Computed values

r2SCAN+rVV10 predicts that the reaction N-H* + Si2H6 → N-SiH2(SiH3)* + H2 (first ligand exchange) on β-Si3N4(0001) surface with 6.0 NH2/nm² and 6.0 NH/nm² (1.50 nm² surface cell) has a newly formed Si–N bond distance in the final state of 1.71 Å.